Simulation summary

NiInF6 (C2) (element: Li) was studied in derived from the filling of voids (a learned potential's choice of filling), where its interstitial lithium storage capacity equals 91 mAh/g.
cubic iron(III) fluoride (Pm-3m) was studied in derived from the filling of voids (a learned potential's choice of filling), where its interstitial lithium storage capacity equals 224 mAh/g.
Within r2SCAN+U, CaMnF6 (R-3) is found to have an interstitial lithium storage capacity of 124 mAh/g and an average Li intercalation voltage of 4.26 V.
Within derived from the filling of voids (a learned potential's choice of filling), AgVF6 (P312) (element: Li) is found to have an interstitial lithium storage capacity of 96 mAh/g.
Cr2O3(AsO4) (P1) was studied in r2SCAN+U, where its interstitial lithium storage capacity equals 90 mAh/g and its average Li intercalation voltage equals 3.58 V.
CdMoF6 (R-3) was studied in r2SCAN+U, where its interstitial lithium storage capacity equals 81 mAh/g and its average Li intercalation voltage equals 3.63 V.
Within r2SCAN+U, monoclinic iron(III) niobate (P2/c) is found to have an interstitial lithium storage capacity of 122 mAh/g, an average Li intercalation voltage of 2.07 V and a maximum strain on full Li insertion of 4.8 %.
FeF4 (iron tetrafluoride) (Cmce) was studied in r2SCAN+U, where its interstitial lithium storage capacity equals 368 mAh/g and its average Li intercalation voltage equals 4.83 V.
PbNiCo3O8 (C2/m) was studied in derived from the filling of voids (a learned potential's choice of filling), where its interstitial lithium storage capacity equals 46 mAh/g.
Within derived from the filling of voids (a learned potential's choice of filling), MnF3 (manganese(III) fluoride) (C222_1) (element: Li) is found to have an interstitial lithium storage capacity of 116 mAh/g.
Within r2SCAN+U, CuNiF6 (P-1) is found to have an interstitial lithium storage capacity of 56 mAh/g and an average Li intercalation voltage of 6.08 V.